NF₃ adsorbed on the β-Si₃N₄(0001) surface bearing 6.0 F and 6.0 NH groups per nm² (molecularly adsorbed at 0.67 per nm²) was studied in ωB97M-V//r2SCAN+rVV10 (remark: not checked against measurements), where its energy of adsorption, negative when adsorption is favorable equals -0.26 eV. HfF₄-adsorbed α-cristobalite SiO₂ (101) surface, 4.9 single silanol groups/nm² (molecularly adsorbed at 0.61 per nm²) was studied in rev-vdW-DF2//r2SCAN+rVV10 (remark: the same calculation in r2SCAN+rVV10 missed its lab check), where its energy of adsorption, negative when adsorption is favorable equals -1.34 eV. Within rev-vdW-DF2//r2SCAN+rVV10, atomic Br adsorbed on Si(100)-(2×1), with one H on each dimer atom (0.85/nm² coverage) (remark: not checked against measurements; a bond of the surface opens) is found to have an energy of adsorption, negative when adsorption is favorable of -1.45 eV and an adsorption energy using one-half the total energy of free Br₂ as the zero of -0.21 eV. Within RPBE-D3//r2SCAN+rVV10, NH₃ on hydroxylated monoclinic ZrO₂(001) with 7.5 bridging OH per nm² (molecularly adsorbed at 0.93 per nm²) (remark: not checked against measurements) is found to have an energy of adsorption, negative when adsorption is favorable of -0.92 eV. Within HSE06-D3//r2SCAN+rVV10, SiH₂Cl₂ bound to hydroxylated bixbyite-phase In₂O₃(111), areal density of bridging OH 3.4/nm² (molecularly adsorbed at 0.56 per nm²) (remark: not checked against measurements; a bond of the surface opens) is found to have an energy of adsorption, negative when adsorption is favorable of -1.87 eV. CH₃CHNCH₃* on ScSi(010) (Sc/Si termination, cell with c < a < b) was studied in rev-vdW-DF2 (remark: this method missed its lab check; the program warned about an electronic state), where its E_ad (negative = bound) equals -1.56 eV and its E_f [CH₄(g)/NH₃(g)/H₂(g) reference] equals 1.89 eV. Within rev-vdW-DF2//r2SCAN+rVV10, thiophene adsorbed on bare monoclinic WO3(001) (molecularly adsorbed at 0.92 per nm²) (remark: not checked against measurements) is found to have an energy of adsorption, negative when adsorption is favorable of -0.65 eV. Within rev-vdW-DF2//r2SCAN+rVV10, HBr adsorbed on diamond(100)-(2×1) with one H on each dimer atom (molecularly adsorbed at 0.99 per nm²) (remark: not checked against measurements) is found to have an energy of adsorption, negative when adsorption is favorable of -0.14 eV. Within RPBE-D3//r2SCAN+rVV10, AlH3(NEtMe2) adsorbed on hydroxylated α-Al2O3(0001), with 15.3 bridging OH per nm² (coverage 0.73 per nm², intact) (remark: not checked against measurements) is found to have an energy of adsorption, negative when adsorption is favorable of -1.03 eV. Al(CH3CH(CH2)CH3)3 adsorbed on Al-terminated Al3Ti(110) was studied in r2SCAN+rVV10//rev-vdW-DF2 (remark: the same calculation in rev-vdW-DF2 missed its lab check), where its E_ad (negative = bound) equals -1.15 eV and its formation energy w.r.t. Al(s) + CH₄(g) + H₂(g) equals 7.62 eV. Zr(NMe2)4 adsorbed on bare Co(0001) (molecularly adsorbed at 0.68 per nm²) was studied in rev-vdW-DF2 (remark: the same calculation in r2SCAN+rVV10 missed its lab check), where its energy of adsorption, negative when adsorption is favorable equals -2.34 eV. Within HSE06-D3//r2SCAN+rVV10, H₂O adsorbate on a clean GaSb(110) substrate (molecularly adsorbed at 0.63 per nm²) (remark: the same calculation in r2SCAN+rVV10 missed its lab check) is found to have an energy of adsorption, negative when adsorption is favorable of -0.79 eV. Within rev-vdW-DF2, NH₂(ads) on TiN(111) with oxygen termination (1 ML, next nitrogen sites) and an H:O ratio of 1:3 in the terminating layer, H being bound to O (molecularly adsorbed at 1.08 per nm²) (remark: not checked against measurements; an idealized termination; at best metastable, as a reacted form is lower in r2SCAN+rVV10; a bond of the surface opens) is found to have an energy of adsorption, negative when adsorption is favorable of -2.08 eV. RhCl(CO)₂ adsorbed on Rh(111) with an H precoverage of 6.0 nm⁻² (supercell area of 1.01 nm²) was studied in rev-vdW-DF2 (remark: this method missed its lab check on clean surfaces), where its E_ad (negative = bound) equals -3.38 eV and its change in adsorbate binding energy from the clean surface (positive = weakened, negative = strengthened) equals 0.20 eV. Within r2SCAN+rVV10, atomic O adsorbed on 4H-SiC(0001), with one OH on each top Si atom (1.02/nm² coverage) (remark: not checked against measurements; an idealized termination; at best metastable, as a reacted form is lower in r2SCAN+rVV10) is found to have an energy of adsorption, negative when adsorption is favorable of -0.46 eV and an adsorption energy using one-half the total energy of free O₂ as the zero of 2.37 eV. SiClI₃ on Si-terminated CoSi₂(111) was studied in rev-vdW-DF2 (remark: this method missed its lab check), where its E_ad (negative = bound) equals -0.69 eV and its formation energy relative to HCl(g), SiH₄(g), HI(g) and H₂(g) equals -3.45 eV. adsorbed SiO on Ir(111) was studied in rev-vdW-DF2 (remark: this method missed its lab check), where its E_ad (negative = bound) equals -2.95 eV and its E_f [H₂O(g)/SiH₄(g)/H₂(g) reference] equals -1.64 eV. Within RPBE//rev-vdW-DF2, CH₃F on Al/Co-terminated CoAl(110) (remark: the same calculation in rev-vdW-DF2 missed its lab check) is found to have an E_ad (negative = bound) of 0.10 eV and an E_f [CH₄(g)/HF(g)/H₂(g) reference] of 1.30 eV. Within rev-vdW-DF2//r2SCAN+rVV10, atomic O adsorbed on bare InAs(110) (coverage 0.64 per nm²) (remark: the same calculation in r2SCAN+rVV10 missed its lab check; a bond of the surface opens) is found to have an energy of adsorption, negative when adsorption is favorable of -4.39 eV and an adsorption energy using one-half the total energy of free O₂ as the zero of -1.31 eV. O adatom on clean Ru(0001) (0.99/nm² coverage) was studied in rev-vdW-DF2 (remark: the same calculation in r2SCAN+rVV10 missed its lab check), where its energy of adsorption, negative when adsorption is favorable equals -6.14 eV and its adsorption energy using one-half the total energy of free O₂ as the zero equals -3.06 eV. hydroxylated monoclinic HfO₂(-111) with 2.3 terminal OH, 2.3 bridging OH and 2.3 H₂O per nm², with H₂S adsorbed (molecularly adsorbed at 0.76 per nm²) was studied in RPA@PBEsol//r2SCAN+rVV10 (remark: not checked against measurements; at best metastable, as a reacted form is lower in r2SCAN+rVV10), where its energy of adsorption, negative when adsorption is favorable equals -0.53 eV. Within ωB97M-V//r2SCAN+rVV10, AlCl3 adsorbed on fluorinated bixbyite Y2O3(111), with 9.3 F per nm² (coverage 0.52 per nm², intact) (remark: not checked against measurements; one of several forms of this termination; counts from the monomer, though the vapour can be largely dimers) is found to have an energy of adsorption, negative when adsorption is favorable of -3.35 eV. Within r2SCAN+rVV10//rev-vdW-DF2, adsorbed cyclo[CH₂CH₂CH₂CH₂CH₂CH₂] on the Ru/Si-terminated CsCl-type RuSi(110) surface (remark: the same calculation in rev-vdW-DF2 missed its lab check) is found to have an E_ad (negative = bound) of -0.65 eV and a formation energy referenced to gas-phase CH₄ and H₂ of 3.70 eV. MoH2Cp2 adsorbed on Mo(110) precovered with 1.1 (Cp) per nm² (supercell area of 1.75 nm²) was studied in optB88-vdW//rev-vdW-DF2 (remark: the same calculation in rev-vdW-DF2 missed its lab check on clean surfaces; it may split as it lands), where its E_ad (negative = bound) equals -4.13 eV.